formula, symmetry, system, functional, remark, result
gaseous InMe2(SiCl3), -, name: dimethyl(trichlorosilyl)indium, binary-encounter-Bethe (BEB) theory on Hartree-Fock orbitals with an ωB97M-V threshold, not checked against measurements, 70 eV total electron ionisation (EI) cross-section 21.5 Å²; 100 eV total electron ionisation (EI) cross-section 20.8 Å²; 200 eV total electron ionisation (EI) cross-section 16.4 Å²; 500 eV total electron ionisation (EI) cross-section 9.59 Å²; 1000 eV total electron ionisation (EI) cross-section 5.82 Å²
amorphous phase of In-Ga-Zn-O with 2:1:2 cation stoichiometry, -, "O atom (bonded to 1 In, 1 Ga and 1 Zn; 3.34 Å from the defect) at interstitial H (charge -1; as a hydroxyl; nearest metals Ga at 2.3 Å, In at 2.4 Å, Zn at 2.7 Å, In at 2.7 Å and Zn at 2.8 Å)", LAK on r2SCAN geometries, "such values missed their lab check; a learned potential made the glass; it may ionize in a larger cell; metals trap two of the electrons, and in HSE06 such forms are almost never as stable as charge +1", nuclear quadrupole coupling constant C_Q of ¹⁷O -5.28 MHz
gaseous Ta(C5Me5)(C7H7) (C7H7 has SMILES C1=CC=C[CH-]C=C1), -, "from the crystal with space group Pnma, 4 formula units per primitive cell, an ordered model of a disordered crystal", rev-vdW-DF2, -, dipole moment 2.98 D; mean Ta–C bond distance 2.338 Å
gaseous LaI2(OH), -, name: hydroxodiiodolanthanum, r2SCAN-D4//ωB97X-D3(BJ), not checked against measurements, IP_vert 8.70 eV; adiabatic IE with rearrangement upon ionization 8.14 eV; adiabatic electron affinity Eea 1.34 eV
bare TiN(100) versus amorphous HfO2 with 6.7 OH per nm², -, "initial uptake of tetrakis(dimethylamido)hafnium after the inhibitor butanal (100 Pa; a layer with a one-molecule gap in each cell wherever it stays), precursor at 10 Pa", transition-state theory on r2SCAN+rVV10 (no better than guessing on published processes), "this method missed its lab check on sticking probabilities; first steps on ideal surfaces, not a film's selectivity; one patch of a glass that a learned potential made; the limits are for a further step that takes 1 s or no time; this approach missed its lab check on selectivity; uptake on HfO2 is rough; uptake on TiN(100) is rough", "lower-bound log₁₀ uptake-rate ratio, TiN(100)/HfO2, at 150 °C -29.5; lower-bound log₁₀ uptake-rate ratio, TiN(100)/HfO2, at 250 °C -26.1; lower-bound log₁₀ uptake-rate ratio, TiN(100)/HfO2, at 350 °C -23.8; upper-bound log10 uptake-rate ratio TiN(100)/HfO2 at 150 °C -20.8; upper-bound log10 uptake-rate ratio TiN(100)/HfO2 at 250 °C -19.0; upper-bound log10 uptake-rate ratio TiN(100)/HfO2 at 350 °C -17.8"
Cu2Al3, P-3m1, -, r2SCAN + Boltzmann transport, this method missed its lab check, "electron-phonon resistivity at 673 K along [100] 15.3 μΩ cm; ρph along the c axis at 673 K 18.9 μΩ cm; phonon-limited electrical resistivity at 673 K, averaged over directions 16.4 μΩ cm"
clean (110) facet of Mo, -, "MoOCl4 adsorbed on a full inhibitor layer of (dimethylamino)trimethylsilane (bound by SiMe3(NMe2) → SiC5H14N* + ½ H2; 2.0 per nm²), less one molecule per cell,, slab cell with a surface area of 1.54 nm²", transition-state theory on r2SCAN+rVV10, not checked against measurements; with estimated vibrations, "Arrhenius activation energy of molecular desorption at 400 °C 7.09 eV; log10 A (s⁻¹), molecular desorption, 400 °C 17.6; log10 of the rate constant for non-dissociative desorption in s⁻¹ at 250 °C -50.8; log10 of the rate constant for non-dissociative desorption in s⁻¹ at 400 °C -35.5; log10 of the rate constant for non-dissociative desorption in s⁻¹ at 550 °C -25.9"
elemental silicon, -, "substitutional copper atom, charge 0, spin 1/2, about Cs symmetry, nucleus: Si with 3 Si at 2.32 to 2.39 Å and 1 Cu at 2.33 Å, 3.67 Å from the atom with the most spin", hybrid DFT (HSE06), "not the lowest state that a search found; not HSE06's ground state; may be spin-contaminated; sensitive to the k-mesh; rough, as it's sensitive to the k-mesh; the isotropic part lacks core polarization", isotropic hyperfine interaction with the ²⁹Si nucleus 103 MHz; ²⁹Si dipolar hyperfine coupling T (A∥ = a_iso + 2T) 20.8 MHz
a free-standing (101) film of 8 cation layers cut from non-polar orthorhombic (Pbcn) ZrO2, -, "indexed on a 5.0 × 5.6 × 5.2 Å cell, with 3 H2O taken up on each face per 41 Å² cell", PBEsol on r2SCAN+rVV10 geometries, not checked against measurements; the Pbcn crystal isn't quite a minimum; sensitive to the arrangement of H, absolute vacuum-level difference between the two surfaces 0.00 eV
uncovered (0001) face of ruthenium, -, "band of the umbrella of CH3 bonded to C (one mode per cell) at the reacting site before the step Et* + H* → C2H6 (earlier: C2H6 dissociates at a bond to H), A_cell = 1.0 nm²", r2SCAN+rVV10, not checked against measurements, per-cell infrared absorption intensity for light polarized normal to the surface 0.0 km/mol
dissociative electron attachment to gas-phase TaHCl4 yielding TaHCl3⁻ + Cl, -, -, ωB97M-V//ωB97X-D3(BJ), not checked against measurements, thermodynamic threshold energy at 0 K 2.15 eV
ZnF2(110) surface, -, "reaction ZnCl* + F* + HCl(g) → ZnCl2* + HF(g) at a top Zn atom (originally bonded to 5 F), A = 1.65 nm² per surface cell", ωB97M-V//r2SCAN+rVV10, not checked against measurements; a state may be metastable, reaction energy for uptake of the ligand -0.27 eV
amorphous phase of In-Ga-Zn-O with 1:3:2 cation stoichiometry, -, "O atom (bonded to 3 In and 1 Ga; 3.89 Å from the defect) at an O vacancy holding one H (charge +1; as H on metal; the missing O was bonded to 1 In and 3 Ga; nearest metals Ga at 1.6 Å, Ga at 2.3 Å, In at 2.4 Å, Ga at 2.5 Å and Ga at 3.1 Å)", DFT (r2SCAN), "not checked against measurements; a learned potential made the glass; without the cell's charged background, about 0.2 eV higher per unit of positive charge; with the core hole its sign may differ", "ΔEB(O 1s, initial state) with respect to the pristine-film O average 0.10 eV; initial-state O 1s core-level binding energy shift relative to the same atom in the defect-free structure -0.10 eV"
"amorphous Si3N4, surface groups: 4.3 NH2/nm² + 4.3 NH/nm²", -, "MoCl5 adsorbed on a full inhibitor layer of CF3C2H4SH (bound by CF3C2H4SH + NH2* → C3H4SF3* + NH3; 3.4 per nm²), less one molecule per cell,, 1.16 nm² periodic slab, gas held at 10 Pa", transition-state theory on HSE06-D3(BJ)//r2SCAN+rVV10, not checked against measurements; one patch of a glass that a learned potential made; the reference layer relaxed to a lower form; the slab has a lower form; with estimated vibrations, "log10 of the equilibrium site occupancy (fraction of sites) by the intact molecule at 400 °C, neglecting reactions -6.1"
gaseous bismuth trichloride (BiCl3), -, "Cl atom (bonded to Bi; one of 3 alike), isolated gas-phase molecule", r2SCAN+rVV10, -, length of the Cl–Bi bond 2.43 Å
amorphous InGaZnO4 with a low mass density of 4.75 g cm⁻³, -, "In atom (bonded to 5 O; 3.94 Å from the defect) at interstitial H (charge +1; as a hydroxyl; nearest metals Zn at 2.4 Å, Ga at 2.5 Å, Ga at 2.6 Å, In at 2.8 Å and In at 3.0 Å)", HSE06 on r2SCAN geometries, "such values missed their lab check, which had only other elements; a learned potential made the glass; includes a lasting rearrangement of the glass", nuclear quadrupole interaction constant C_Q(¹¹⁵In) -157 MHz
anatase TiO2 supercell of 8 formula units with 1 Ga and 1 P substituting for Ti, -, "most favorable arrangement found, P1 symmetry, no external stress, a ≤ b in the ideal anatase frame", r2SCAN+rVV10, not checked against measurements, cell parameter a 3.661 Å; unit cell parameter b 3.793 Å; c 9.992 Å; formula unit volume Vfu 34.68 Å³; maximum deviation of the cell angles from 90° 0.5 degrees
beta-carborundum, -, "chromium dopant on a silicon site, defect conc. 1E20/cm³, zero charge, 2 unpaired e⁻, temp. 300 K, relaxation-time approx.", HSE06 (partly with r2SCAN force constants) + T-matrix and Boltzmann transport, "the same calculation in r2SCAN missed its lab check; leaves out scattering by the defect's spin or reorientation; may not be converged in the phonon mesh; from a small supercell, whose images affect the defect strongly", vibrational frequency below which modes carry 50% of the phonon heat flux 3.3 THz; phonon MFP Λ at κ_cum/κL = 50% 1100 nm
"Mo-substituted ZrO2 in the non-polar orthorhombic Pbcn structure with 12.5% dopant and 6.25% compensating vacancies, both on the cation sublattice", -, "fully relaxed Zr26Mo4O64 supercell, one special quasi-random structure", HSE06 on r2SCAN+rVV10 geometries, not checked against measurements, "highest occupied energy level vs. that of the polar Pca2_1 polymorph, aligned on the anions -0.03 eV; CBO with respect to the polar Pca21 phase, aligned at the anions -0.40 eV"
amorphous phase of In-Ga-Zn-O with 4:1:1 cation stoichiometry, -, "O atom (neighbours Ga at 1.94 Å (which has 5 O), Zn at 2.05 Å (4 O), In at 2.21 Å (5 O), In at 2.23 Å (6 O); 2.57 Å from the defect) at an O vacancy (charge +2; the missing O was bonded to 3 In and 1 Zn; nearest metals Zn at 2.1 Å, In at 2.4 Å, In at 2.7 Å, In at 2.8 Å and Ga at 3.2 Å), broadening of 1 eV, energy axis shifted so the ZnO peak matches experiment", LAK with a full core hole on r2SCAN geometries, not checked against measurements; a learned potential made the glass; includes a lasting rearrangement of the glass, O K-edge XAS peak cross-section (1st of 2 peaks) 1.03 Mb; O K-edge absorption cross section at the 2nd of 2 peaks 0.78 Mb
SiO2/relaxed Si0.5Ge0.5(001), -, "Ge atom (bonded to 1 H at 1.53 Å, 2 Si at 2.34 to 2.41 Å and 1 Ge at 2.47 Å; 0.5 Å into the Si0.5Ge0.5 from the interface) in a stack", r2SCAN ΔSCF on HSE06 geometries, atoms' shifts narrowly missed their lab check; one small model of the interface; the alloy is an ordered stand-in, "Ge 2p core-electron binding energy shift (ΔCEBE), with the Si0.5Ge0.5 interior average set to zero 0.26 eV"
hafnium zirconate, #7, "scandium–hydrogen complex (Sc_Hf–H_i), polar orthorhombic phase, Hf and Zr in alternate (001) planes, charge +1, C1 symmetry, local vibrational mode: the 2nd highest of 3, a bend or wag of H across its bond to O", DFT (r2SCAN), -, harmonic isotopic shift on replacing ¹⁶O with ¹⁸O at a site 0.98 Å from the defect's H -2.2 cm-1
amorphous SiO2 with 4.1 OH per nm², -, "C atom (in C6H16N, which has no bond to the surface; bonded to 3 H and C; one of 3 alike) of reacted NEt3 (turned into C6H16N (with H from the slab, with no bond to the surface)), coverage 0.69 per nm²", r2SCAN+rVV10, "one small patch, and a learned potential made the glass; the surface is metastable, as it has a lower form; other products may be lower", "length of the C–H bond 1.09 Å; bonded C–C distance 1.51 Å; height along the surface normal, measured from the adsorbate-free slab's topmost heavy atom 0.7 Å"
dissociation of surface-bound cyclo[CCHCHCHCH] into cyclo[CCCHCHCH]* and H* on Al3Ta(110) terminated by Al, -, -, harmonic transition-state theory on optB88-vdW//rev-vdW-DF2, the same calculation in rev-vdW-DF2 missed its lab check on barriers, "lg(k_fwd/s⁻¹) at 200 °C 1.2; lg(k_fwd/s⁻¹) at 300 °C 3.3; lg(k_fwd/s⁻¹) at 400 °C 4.8; 300 °C reverse rate constant per site at unit coverages, log10(k/s⁻¹) 7.6"
the first transition state in the aqueous cleavage of the Si-N bond of Si(OH)3-NHSiF3 (a cluster model of silicon nitride) by HF with H3O⁺, -, "3 further explicit waters, etchant at 1 mol/L, its parts already together, associative path; at this point: Si-F forms and H transfer", B3LYP-D4/C-PCM, -, Si(central)–N(leaving) bond length 1.730 Å; imaginary-mode frequency νi (magnitude) 189 cm-1; length of the partially formed Si-F bond 2.210 Å; entering group–reaction centre–leaving group angle 81 degrees
reaction Nb(N(CH3)2)2* + H* → Nb(N(CH3)2)* + HN(CH3)2* on Si-terminated NbSi2(10-12), -, -, RPBE//rev-vdW-DF2, this method puts whole depositions too far uphill, reaction energy with each species adsorbed separately -0.06 eV
aqueous cleavage of the Si-O bond of Si(OH)2-O in the ring Si(OH)2O(SiH2O)3 (a cluster model of SiO2) by HF with H3O⁺, -, "explicit solvation by 3 extra waters, 1 molar etchant in preassociated form, associative channel", ωB97M-V/C-PCM//B3LYP-D4, this method missed its lab check; the change with temperature is unreliable, base-10 logarithm of the per-bond Eyring rate in s⁻¹ at 80 °C and a pre-associated etchant concentration of 1 mol L⁻¹ -0.2
α-PbO2-type TiO2 with 4 Sc for Ti and 2 O vacancies in 8 formula units, -, "lowest arrangement found, stress-free", DFT (PBEsol), the same calculation in r2SCAN+rVV10 missed its lab check; the rutile cell is probably only metastable; the α-PbO2-type cell is probably only metastable; these methods wrongly put other TiO2 phases below rutile; the α-PbO2-type cell's phonons weren't tested, total energy with respect to the rutile phase -185.8 meV per formula unit
"hydroxylated α-Al2O3(0001), with 15.3 bridging OH per nm²", -, "Ru atom (in C7H9Ru; bonded to 5 C, and to 3 O of the surface) of the adsorbed product of the step O-H* + Ru(EtCp)2 → O-Ru(EtCp)* + EtCpH, coverage 0.73 per nm²", HSE06 ΔSCF on r2SCAN+rVV10 geometries, "its lab check passed, but had no case like this; its calibration, in a metal, may not carry over; the product may have lower forms; less sure for a transition metal in a compound", "Ru 3d5/2 core ionization energy (relative to the vacuum level of the surface with no adsorbate, calibrated using one experimental peak) 284.45 eV"
zinc-blende AlP, F-43m, "Sn on Al's site, charge +1, no free-carrier scattering, 1e20 defects/cm³", HSE06 (partly with r2SCAN force constants) + T-matrix and Boltzmann transport, the same calculation in r2SCAN missed its lab check on dopants that give free carriers, κ_lat at 300 K with the defects modeled as pure mass disorder 46.7 W/(m K)
H interstitial in an amorphous In-Ga mixed oxide (In:Ga = 1:5 by moles of metal), -, "180-atom supercell, sample 5", HSE06 (relaxed in HSE06), a learned potential made the glass; not checked against measurements; the RPA puts such levels lower in energy, "(+1/-1) transition level below the conduction band minimum (most stable site for each charge state, hydride only for charge -1) -0.40 eV; CTL (+1/-1) depth from the CBM, most stable site at each charge -0.37 eV"
hexagonal lanthanum(III) oxide, #164, "carbon–vacancy complex (C_O–Vac_O), ground-state configuration along the migration path", DFT (PBEsol), a rival form or path lies close; not checked against measurements, lowest eigenvalue of the elastic dipole tensor in charge state 0 (positive for lattice expansion) 2.8 eV; middle principal value of the elastic dipole tensor Pij at q = 0 (positive = expands the crystal) 6.6 eV; largest principal value of the elastic dipole tensor in charge state 0 (positive for lattice expansion) 8.0 eV